Simulation summary

With HSE06, we obtain for the Ni2GaGe2 (100) surface (space group Pmmn) (6.0 Å film) (remark: doubtful: it includes the strain energy of another functional's geometry) a surface energy of 1.0 J/m².